PBE gives an In substitutional on Al (In(Al)) (site 2 of 3) in WAl5 (P6_322) (site fraction 1/30) a unit cell dimension a of 4.940 Å, a unit-cell edge length c of 8.904 Å, a doped-site bond distance d_avg, averaged over the 12 nearest neighbours of 2.858 Å and an atomic volume change ΔΩ/Ω_0 of 1.393 %.